First-principles data

Within RPBE//r2SCAN+rVV10, the etch step (*Si)CF3 → *SiF + CF2(g) (CF2 leaving; once the site has reacted with 2 F2; C in place of the reacting Si atom) on F/Si(100)-(2×1) with F-Si-Si-F dimers (A_cell = 1.18 nm²) (remark: r2SCAN+rVV10 missed its lab check on barriers; a lower path may exist; other bonds change too; the saddle covers only part of the step) is found to have a ΔE‡ from an intermediate of 1.26 eV.

The band of the antisymmetric Ru-C stretch of CH bonded to two C and Ru (mixed with the skeletal bend at CH bonded to two C and Ru; the higher in wavenumber of 2 such; one mode per cell) at the reacting site after the step RuCp2 → C10H9Ru* + H* (RuCp2 dissociates at a C-H bond of a ring) on Ru(0001), with a quarter layer of O in hcp hollows (2×2) (1.0 nm² cell) was studied in r2SCAN+rVV10 (remark: such values missed their lab check in r2SCAN+rVV10; the product may have lower forms), where its vibrational frequency in the harmonic approximation equals 463 cm^-1 and its vibrational wavenumber in the harmonic approximation with hydrogen exchanged for deuterium equals 444 cm^-1.

Ni at the Σ17 (410)[001] symmetric tilt grain boundary in fcc Cu (one solute atom per 0.79 nm²) was studied in r2SCAN meta-GGA (remark: this method missed its lab check), where its E_seg at the most favorable segregation site, relative to a substitutional site in bulk Cu (negative if bound) equals 0.00 eV.

Al(CH3CH(CH2)CH3)3* → Al(CH3CH(CH2)CH3)2* + CH3CH(CH2)CH3* over NiAl(110), Al/Ni-terminated, at 1.8 preadsorbed CH2CHCH2 per nm² (slab cell with a surface area of 1.64 nm²) was studied in RPBE//rev-vdW-DF2 (remark: the barrier may be too high, as the path starts above the reactants' lowest state; the saddle has no imaginary mode on a rigid slab; the layer rearranges into a higher form than its reference, and a lower one may exist; the reactant is unbound in this method, so this means little), where its Ea from the adsorbed reactant equals 0.67 eV.

A complex of a C dopant on an O site and a Ca dopant on a Zr site in m-ZrO2 (charge -1, spin 1/2, on the O site with 3 Zr at a mean 2.09 Å, about C1 symmetry, nucleus: O with 4 Zr at 2.12 to 2.27 Å, 2.7 Å from the atom with the most spin) was studied in r2SCAN on HSE06 geometries (remark: in a test radical the isotropic part was over 25% off the all-electron value), where its isotropic part of the ¹⁷O hyperfine tensor equals -7.30 MHz and its ¹⁷O dipolar hyperfine coupling T (A∥ = a_iso + 2T) equals -2.20 MHz.

A surface As atom (bonded to 2 Ga and As; 0.2 Å below the adsorbate-free surface's top heavy atom) beside reacted SiMe3(NMe2) (turned into C5H16NSi (with H from the slab, with no bond to the surface)) on GaAs(100)-(2×2), ending in As dimers with one H each (coverage 0.78 per nm²) was studied in HSE06 ΔSCF on r2SCAN+rVV10 geometries (remark: its lab check passed, but had no case like this; its calibration, in a metal, may not carry over; other products may be lower), where its binding energy Eb of the arsenic 3d5/2 level with respect to the vacuum level of the surface without adsorbates (calibrated to one measured line) equals 45.32 eV.

A W atom (in Cl2H2O2W; bonded to 2 O and 2 Cl, and to 2 O of the surface) of the adsorbed product of the step O-WCl3(OH)* + H2O → O-WCl2(OH)2* + HCl (earlier: WCl5 binds at O-H and loses Cl as HCl, then H2O replaces the grafted group's Cl with OH, releasing HCl) on OH-terminated α-cristobalite SiO2(101) bearing 4.9 single Si–OH groups per square nanometer (θ = 0.61 nm⁻²) was studied in r2SCAN+rVV10 (remark: the product may have lower forms), where its minimum bond distance r_min(W–O) equals 1.86 angstrom, its distance from W to its farthest bonded O neighbor equals 1.93 angstrom, its minimum bond distance r_min(W–Cl) equals 2.26 angstrom, its distance from W to its farthest bonded Cl neighbor equals 2.45 angstrom, its shortest W(adsorbate)–O(surface) bond length equals 1.87 angstrom and its W-O bond length to surface (max) equals 2.34 angstrom.

Within harmonic transition-state theory on optB88-vdW//rev-vdW-DF2, the surface step HCl* + O* → OH* + Cl* over Al/Ru-terminated RuAl(110) (remark: the same calculation in rev-vdW-DF2 missed its lab check on barriers) is found to have a log10 of the forward rate constant in site⁻¹ s⁻¹ at 200 °C and unit coverages of 12.8, a log10 of the forward rate constant in site⁻¹ s⁻¹ at 300 °C and unit coverages of 12.7, a log10 of the forward rate constant in site⁻¹ s⁻¹ at 400 °C and unit coverages of 12.7 and a log10 of the backward rate constant in site⁻¹ s⁻¹ at 300 °C and unit coverages of 5.0.

The etch step *Zn + *OH + HI(g) → *Zn-I + H2O(g) (HI turning OH into H2O) on hydroxylated wurtzite ZnO(10-10), with 3.0 terminal OH, 3.0 bridging OH and 3.0 H2O per nm² (A_cell = 1.34 nm²) was studied in HSE06-D3(BJ)//r2SCAN+rVV10, where its theoretical electronic band gap of the thin slab prior to the step, with surface states included equals 3.11 eV, its slab HOMO energy vs. vacuum before the reaction step equals -6.80 eV, its slab LUMO energy vs. vacuum before the reaction step equals -3.69 eV, its theoretical gap between the highest occupied and lowest unoccupied levels of the thin slab, surface states included, after the step and loss of any gaseous product equals 3.10 eV, its E_HOMO − E_vac of the slab (after the step, any gaseous product desorbed) equals -7.15 eV and its position of the slab's lowest empty electronic level after the step and loss of any gaseous product (vacuum level set to zero) equals -4.05 eV.

Within rev-vdW-DF2, an ordered monolayer of the alkyne C10H18 (R-C≡CH → RCC* + ½ H2, R = octyl) on clean Ni(111) (Γ = 4.81 molecules nm⁻², 1/cell) (remark: this kind of calculation missed its lab check; such tilts were far too large) is found to have a tilt angle of the tails relative to the surface normal of 24 °.

a shorted capacitor of wurtzite AlN (0001) between Pt(111) electrodes (8 cation planes thick, fcc Pt strained to fit the film, single domain, with 1/3 O added for each outermost cation at its top interface, polarized away from the top interface, at the interface that the polarization points away from) was studied in r2SCAN+rVV10 (remark: not checked against measurements; an electrode reconstructed; an interface reacted), where its interfacial N–Pt contact density (N in the film, Pt in the electrode) equals 24.0 per nm², its minimum d(N–Pt) across the interface (film N, electrode Pt) equals 1.94 angstrom, its avg. contact length, film N to electrode Pt equals 2.03 angstrom, its interfacial Al–Pt contact density (Al in the film, Pt in the electrode) equals 4.0 per nm², its minimum d(Al–Pt) across the interface (film Al, electrode Pt) equals 2.73 angstrom and its avg. contact length, film Al to electrode Pt equals 2.73 angstrom.

the association complex formed by SnCl2 and SiH2Cl2 in the gas phase before they exchange ligands to yield SnHCl and SiHCl3 (S = 0) was studied in PW6B95-D3(BJ)//ωB97X-D3(BJ) (remark: not checked against measurements), where its H_rel (298 K, separated reactants as zero) equals -29.4 kJ mol⁻¹.

Within HSE06 hybrid DFT, interstitial H in amorphous In-Ga-Zn oxide (In:Ga:Zn = 5:1:6) (mean over 5 sites with 3 In around the hydroxyl's O) (remark: a learned potential made the glass; not checked against measurements) is found to have a minimum single-hop proton migration barrier to another O, q = +1 of 0.61 eV.

Cu substituting for Si at the coincidence interface of tetragonal MoSi2(110) with Ta-terminated WC-type TaN(0001) (area per solute 0.71 nm², supercell with 4:9 surface cells, rotation angle 0.1°, in-plane strains in TaN of 2.8% and 2.5%) was studied in RPBE (remark: the same calculation in r2SCAN missed its lab check; an idealized interface, with no sites tried inside the TaN; the conductor would break within itself first), where its Rice-Wang change in work of separation per solute atom, solute on the MoSi2 fracture surface (negative if embrittling) equals 0.03 eV.

Within r2SCAN-D4//ωB97X-D3(BJ), the gas-phase dissociative ionization e⁻ + YCl2(NHtBu) → YCl2 + NHtBu⁺ (rearranged) + 2 e⁻ (remark: not checked against measurements) is found to have a 0 K thermochemical threshold energy of 8.98 eV.

Within ωB97M-V/C-PCM//B3LYP-D4, the wet-chemical oxidation of the silicon–germanium bond in Si(GeH3)(SiH3)(OH)–GeH3 (SiGe cluster model) by aqueous peracetic acid (3 extra explicit H2O, [etchant] = 1 M, multistep oxidation pathway) (remark: this method missed its lab check; the change with temperature is unreliable; ωB97M-V's barriers for Ge and SiGe are far above those from measured etch rates) is found to have a common logarithm of the transition-state theory (TST) rate per bond per second in 1 molar etchant at 80 °C of -2.6.

Within r2SCAN+rVV10//rev-vdW-DF2, CH3N(CH)CHC(CH2)O* → CH3NCHC(CH2)O* + CH* on the Ni/Si-terminated NiSi(010) surface (b < a < c) (remark: the same calculation in rev-vdW-DF2 missed its lab check) is found to have an Ea from the adsorbed reactant of 1.23 eV.

A surface O atom (bonded to 2 Hf, and to C of the adsorbate; 0.7 Å below the adsorbate-free surface's top heavy atom) beside intact adsorbed Co(CO)3(NO) on hydroxylated m-HfO2(-111) with terminal and bridging OH coverages of 2.3 and 2.3 nm⁻² (θ = 0.76 nm⁻²) was studied in r2SCAN on r2SCAN+rVV10 geometries (remark: a bond of the surface opens), where its Bader effective charge of oxygen in the ground state equals -1.29 e and its Bader charge of O with the core hole (hole charge included) equals -0.78 e.

Si2Cl6 on a C54 TiSi2(131) surface terminated by both Si and Ti atoms (indexed with a < b < c) was studied in rev-vdW-DF2, where its shortest adsorbate-to-substrate Cl–Ti bond distance equals 2.61 angstrom, its longest Cl–Si bond in the adsorbed species equals 2.11 angstrom and its Si-Si bond length of the adsorbed species equals 2.37 angstrom.

Within HSE06 hybrid DFT, O interstitial near the amorphous Al2O3/amorphous In3GaZn2O8 interface (3.6 Å into the amorphous Al2O3 from interface 1, bonded to 1 Al + 1 In + 1 O at charge +1, bonded to 3 Al at charge -2) (remark: one site in one model; a metastable level; not converged with the cell's size; this method missed its lab check) is found to have a (-1/-2) charge transition level above the a-Al2O3 VBM of 1.68 eV and a conduction band minimum of amorphous Al2O3 minus the (-1/-2) charge transition level of 3.76 eV.

Within LAK on r2SCAN geometries, an In atom (bonded to 4 O; 3.21 Å from the defect) at an O vacancy holding one H (charge -1; as H on metal; the missing O was bonded to 1 In and 2 Ga; nearest metals Ga at 1.6 Å, In at 1.7 Å, Ga at 2.1 Å, In at 3.5 Å and In at 3.6 Å) in amorphous In-Ga-Zn oxide (In:Ga:Zn = 4:1:1) (remark: such values missed their lab check, which had only other elements; a learned potential made the glass; it may ionize in a larger cell; metals trap two of the electrons, and in HSE06 such forms are almost never as stable as charge +1; the sign means little, as η is near 1) is found to have a C_Q(¹¹⁵In) of 119 MHz.

A Re dopant on a Si site in 4H-SiC (P63mc, No. 186) (4H polytype, charge 0, spin 1/2, on the hexagonal site of Si, about Cs symmetry, nucleus: Re with 4 C at 2.00 to 2.01 Å, part of the defect and with the most spin) was studied in PBEsol on HSE06 geometries (remark: transition-metal guests' couplings missed their lab check; a mean over unlike nuclei or directions; the orbital term is left out, and may be large), where its anisotropic ¹⁸⁷Re hyperfine constant b (A∥ = a + 2b) equals 159 MHz.

the reaction Rh(EtCp)(cod)* → Rh(cyclo[C(CHCH3)CHCHCHCH])(cod)* + H* on Rh(100) (cod: 1,5-cyclooctadiene) was studied in r2SCAN+rVV10//rev-vdW-DF2 (remark: the same calculation in rev-vdW-DF2 missed its lab check; an adsorbed state has a lower form, perhaps behind a barrier), where its Ea from the adsorbed reactant equals 0.18 eV.

Sc-Mo co-doped m-ZrO2 (P21/c), 12.5 cat% Sc and 6.25 cat% Mo (cell and ions relaxed to zero stress, single Zr26Sc4Mo2O64 SQS cell) was studied in DFT-LDA (remark: not checked against measurements), where its shortest lattice parameter of the pseudocubic cell equals 5.058 angstrom, its intermediate pseudocubic lattice constant equals 5.160 angstrom and its largest of the three pseudocubic cell lengths equals 5.207 angstrom.